First-principles data

Calculations on a cristobalite-type AsBO₄(112) slab with r2SCAN yield a surface formation energy of 0.78 J m-2.